Computed values

Q: What does hybrid DFT (HSE06) give for the GaCo3Fe2(10-10) surface [#164] (6.9-Å-thick slab)?
A: The net magnetic moment is 1.96 μB/atom.

Task: estimate the DFT (r2SCAN) result for elpasolite NiKRb2F6.
Answer: density of states within about 0.4 eV of the Fermi level 0.277 states/eV per atom, spin polarisation near the Fermi level 99.92 % and largest spin moment on one atom 0.946 μB

Q: What does DFT (r2SCAN) give for the Ag2Mg4Ca(001) surface [#136] (11.3-Å-thick slab) (remark: doubtful)?
A: The density of states within about 0.2 eV of the Fermi level is 0.440 states/eV per atom.

Task: estimate the DFT (PBEsol) result for a Co_Pd center (5-fold site) in AgPd3Ca2Sb4 [#21] (1 out of 9).
Answer: density of states within about 0.4 eV of the Fermi level 0.406 states/eV per atom

Task: estimate the DFT (PBEsol) result for Ti2Zr2C3N [#166].
Answer: density of states within about 0.2 eV of the Fermi level 0.245 states/eV per atom

Task: estimate the DFT (r2SCAN) result for the ordered HgSe0.5Te0.5(100) surface [#115] (15.7-Å-thick slab).
Answer: electron affinity 4.90 eV

Q: What does DFT (PBEsol) give for FeCo3Ni3 [P63/m]?
A: The density of states within about 0.4 eV of the Fermi level is 0.796 states/eV per atom, the spin polarisation near the Fermi level is -46.80 % and the largest spin moment on one atom is 2.641 μB.

Task: estimate the DFT (r2SCAN) result for a neutral Si_Sn center in SnSi5CGe5 [#25] (48-atom host supercell).
Answer: density of states within about 0.4 eV of the Fermi level 0.086 states/eV per atom

Task: estimate the DFT (PBEsol) result for Ge substituting for Ga in MgGa [P-6m2] (1 in 18) (remark: doubtful).
Answer: density of states within about 0.4 eV of the Fermi level 0.354 states/eV per atom

Task: estimate the DFT (PBEsol) result for the (11-20) surface of InGaAl3P5 [R3m] (7.8 Å film).
Answer: surface energy 0.85 J/m2

Task: estimate the DFT (PBEsol) result for the BiCuS2(100) surface [#43] (3.8-Å-thick slab).
Answer: electron affinity 3.18 eV

Q: What does hybrid DFT (HSE06) give for the (100) surface of Al3AsSb2 [I-4m2] (8.5 Å film)?
A: The surface energy is 0.65 J/m2.

Task: estimate the hybrid DFT (HSE06) result for the Hf3Co2Si4(110) surface [#12] (14.2-Å-thick slab).
Answer: density of states within about 0.2 eV of the Fermi level 0.406 states/eV per atom

Task: estimate the RS-DDH result for PdKRbBr4 [#47].
Answer: theoretical widest gap near the Fermi level 4.074 eV and theoretical gap between filled and empty levels 4.074 eV

Q: What does DFT (PBEsol) give for a neutral Al_La center in AlVLa3S7 [#173] (24-atom host supercell) (remark: not the ground state; doubtful: the moment doesn't fit the electron count, so bands are partly filled on this k-mesh)?
A: The density of states within about 0.4 eV of the Fermi level is 0.193 states/eV per atom, the spin polarisation near the Fermi level is -27.34 %, the net spin moment of the cell is 4.362 μB and the largest spin moment on one atom is 1.631 μB.

Task: estimate the PET-OMat-S (machine-learned potential) result for the Cu4Au5Ge(110) surface [#123] (6.6-Å-thick slab).
Answer: surface energy 0.89 J/m2

Q: What does DFT (PBEsol) give for a neutral Hf-on-Cu antisite in HfCu4Zn [F-43m] (24-atom cell)?
A: The density of states within about 0.4 eV of the Fermi level is 0.437 states/eV per atom.

Q: What does DFT (PBEsol) give for IrMo [#123]?
A: The density of states within about 0.2 eV of the Fermi level is 0.525 states/eV per atom and the mean Fermi velocity is 7.244 10⁵ m/s.

Q: What does DFT (PBEsol) give for the (11-20) surface of Ru2IrCo [P-6m2] (6.7 Å film)?
A: The density of states within about 0.2 eV of the Fermi level is 1.424 states/eV per atom, the spin polarisation near the Fermi level is -5.56 % and the largest spin moment on one atom is 1.648 μB.

Task: estimate the DFT (r2SCAN) result for a C_N center (site 1 of 4) in AlSc6N7 [#166] (x_C = 4.76%).
Answer: lattice constant a 3.147 Å, lattice constant c 53.84 Å, mean distance from the doped site to its 6 nearest neighbours 2.258 Å and change in volume per atom 0.597 %

Task: estimate the HSEsol result for AgBaO2 [#65].
Answer: density of states within about 0.4 eV of the Fermi level 0.127 states/eV per atom

Q: What does PET-MAD-S 1.6 (machine-learned potential) give for GaBP2 [#65]?
A: The formation energy is -0.24 eV/atom.

Q: What does OFR2 give for Zn3SSeTe [#44]?
A: The mean electron effective mass is 0.12 m_e.

Q: What does WC give for MoVTi3C5 [#8]?
A: The density of states within about 0.4 eV of the Fermi level is 0.360 states/eV per atom and the energy of mixing from Ti3V2C5 and Ti3Mo2C5 in the C2/m structure is -3.031 meV/atom.